Cd2Zn3S4Se (space group Imm2) by HSE06 -> calculated smallest direct gap 2.346 eV
rocksalt calcium telluride, -1.2% biaxial strain in the (001) plane by PBEsol -> lowest optical phonon at the zone centre (negative if imaginary) 155.8 cm⁻¹, mean lattice thermal conductivity at 300 K 11.99 W/(m K), lattice thermal conductivity across the c axis at 300 K 13.00 W/(m K), lattice thermal conductivity along the c axis at 300 K 9.968 W/(m K), mean lattice thermal conductivity at 300 K with a single isotope of each element 12.57 W/(m K)